Simulation summary

formula & case & theory & remark & thermodynamic energy threshold E$_{thr}$ at 0 K [eV] \\
\hline
gas-phase dissociative ionization e⁻ + YH(NHMe)2 → YH(NHMe) + NHMe⁺ (rearranged) + 2 e⁻ & - & r²SCAN-D4//ωB97X-D3(BJ) & not checked against measurements & 9.91 \\
gas-phase ion-pair formation e⁻ + c-C4F7 → c-C4F6⁺ + F⁻ + e⁻ & parent molecule: heptafluorocyclobutyl radical & r²SCAN-D4//ωB97X-D3(BJ) & not checked against measurements & 9.92 \\
gas-phase ion-pair formation e⁻ + iPr-amd → CH3CNCH(CH3)2⁺ + NiPr⁻ + e⁻ & parent molecule: the neutral radical of the N,N'-diisopropylacetamidinato ligand & ωB97M-V//ωB97X-D3(BJ) & not checked against measurements & 8.60 \\
dissociative electron ionisation of an isolated TaH$_2$F$_3$ molecule into TaHF$_3$⁺, atomic hydrogen and 2 outgoing electrons & - & r²SCAN-D4//ωB97X-D3(BJ) & not checked against measurements & 10.43 \\
dissociative electron ionisation of an isolated IrBr(CO)$_2$ molecule into Ir(CO)$_2$⁺, atomic bromine and 2 outgoing electrons & - & CCSD(T)//ωB97X-D3(BJ) & not checked against measurements; a ground state's spin is unsure & 11.85 \\
the gas-phase ion-pair formation e⁻ + BCl2(O2CH) → BCl(O2CH)⁺ + Cl⁻ + e⁻ & - & CCSD(T)//ωB97X-D3(BJ) & not checked against measurements & 8.41 \\
gas-phase dissociative electron attachment e⁻ + 4-MeC6H4NH2 → C6H6N⁻ (SMILES Nc1cc[c]cc1) + CH3 & parent molecule: 4-methylaniline & ωB97M-V//ωB97X-D3(BJ) & not checked against measurements & 3.45 \\
gas-phase dissociative ionization e⁻ + MgCl(NMe2) → Mg(NMe2) + Cl⁺ + 2 e⁻ & - & CCSD(T)//ωB97X-D3(BJ) & not checked against measurements & 17.73 \\
the gas-phase dissociative ionization e⁻ + BH(NMe2)2 → BH(NMe2) + NMe2⁺ + 2 e⁻ & - & PBE0-D3(BJ)//ωB97X-D3(BJ) & not checked against measurements; a ground state's spin is unsure; the ion is taken intact, though it has a lower isomer & 13.32 \\
production of PF$_3$⁻ plus Pd(PF$_3$) by dissociative attachment of a free electron to vapor-phase Pd(PF$_3$)$_2$ & - & ωB97M-V//ωB97X-D3(BJ) & not checked against measurements & 1.53 \\
the gas-phase ion-pair formation e⁻ + c-C4H2F6 → C4H2F5⁺ (SMILES F[C]1CC(F)(F)C1(F)F) + F⁻ + e⁻ & parent molecule: 1,1,2,2,3,3-hexafluorocyclobutane & PBE0-D3(BJ)//ωB97X-D3(BJ) & not checked against measurements & 10.60 \\
gas-phase ion-pair formation e⁻ + GeMe2(CF3) → GeMe2⁺ + CF3⁻ + e⁻ & - & r²SCAN-D4//ωB97X-D3(BJ) & not checked against measurements & 8.36 \\
production of O$_2$CH⁻ plus Al(O$_2$CH) by dissociative attachment of a free electron to vapor-phase Al(O$_2$CH)$_2$ & - & ωB97M-V//ωB97X-D3(BJ) & not checked against measurements & 0.21 \\
gas-phase dissociative electron attachment e⁻ + HfMe(NMe2) → Hf(NMe2) + CH3⁻ & - & CCSD(T)//ωB97X-D3(BJ) & not checked against measurements; the spin-orbit correction may lower a closed shell slightly too much & 3.00 \\
gas-phase dissociative ionization e⁻ + Nb(NtBu)(OH)3 → Nb(OH)3 + NtBu⁺ (rearranged) + 2 e⁻ & - & PBE0-D3(BJ)//ωB97X-D3(BJ) & not checked against measurements; a ground state's spin is unsure & 11.65 \\
the gas-phase ion-pair formation e⁻ + P(CF3)3 → P(CF3)2⁻ + CF3⁺ + e⁻ & - & PBE0-D3(BJ)//ωB97X-D3(BJ) & not checked against measurements & 9.19 \\
gas-phase ion-pair formation e⁻ + HfCl4(NHMe2) → HfCl4⁻ + HNMe2⁺ + e⁻ & - & r²SCAN-D4//ωB97X-D3(BJ) & not checked against measurements & 7.89 \\
gas-phase reaction e + CHFClBr → CHFCl + Br⁺ + 2e & - & CCSD(T)//ωB97X-D3(BJ) & - & 14.40 \\
Br-loss channel forming VO⁻ in DEA to gaseous VOBr & - & B2GP-PLYP-D3(BJ)//ωB97X-D3(BJ) & not checked against measurements; spin-contaminated & 2.89 \\
the gas-phase dissociative ionization e⁻ + HfCp(NH2)3 → HfCp(NH2)2 + NH2⁺ + 2 e⁻ & - & ωB97M-V//ωB97X-D3(BJ) & not checked against measurements & 15.53 \\
gas-phase dissociative electron attachment e⁻ + BCl2(NHMe) → BCl2⁻ + NHMe & - & PBE0-D3(BJ)//ωB97X-D3(BJ) & not checked against measurements & 4.28 \\
gas-phase reaction e + GaH$_2$I → GaHI + H⁺ + 2e & - & r²SCAN-D4//ωB97X-D3(BJ) & not checked against measurements & 16.73 \\
gas-phase EI fragmentation TiH$_3$(SH) + e⁻ → [TiH$_3$]⁺ (rearrangement ion) + SH + 2e⁻ & - & PBE0-D3(BJ)//ωB97X-D3(BJ) & not checked against measurements & 10.24 \\
gas-phase reaction e + HfO$_2$ → HfO + O⁺ + 2e & - & PBE0-D3(BJ)//ωB97X-D3(BJ) & not checked against measurements & 19.27 \\